DFT-r2SCAN predicts that CaAg5SbO6 [P-31c, trigonal] has an average Bader volume per Ag atom of 18.2 Å3, an average Bader volume per Ca atom of 11.6 Å3, an average Bader volume per Sb atom of 9.2 Å3 and an average Bader volume per O atom of 12.5 Å3.
DFT-r2SCAN predicts that AgMnCrS4 [Imma, orthorhombic] has an average Bader volume per Ag atom of 20.7 Å3, an average Bader volume per Mn atom of 9.6 Å3, an average Bader volume per Cr atom of 9.8 Å3 and an average Bader volume per S atom of 22.6 Å3.